DFT results

At the DFT (PBEsol) level, LiNa₂AsSe₄ (I4̄, #82) (remark: doubtful) shows an ε_∞ (isotropic average) of 6.199 and an orientationally averaged refractive index in the long-wavelength limit of 2.490. According to LAK, WOF3 (Cmcm) (+2.4% biaxial strain in the (100) plane, other dimensions held) has a density of electronic states g(E) within roughly 0.2 eV on either side of the Fermi level of 0.701 states/eV per atom. At the DFT (r2SCAN) level, MoB-type tungsten monoboride shows a density of electronic states g(E) within roughly 0.2 eV on either side of the Fermi level of 0.279 states/eV per atom. At the AM05 level, In₃BN₃P (P3m1, #156) ((112̄0) biaxial strain, ε = -1%) shows an E_strained − E_unstrained of 2.617 meV atom⁻¹ and a mean biaxial stress (tension positive) of -2.774 GPa.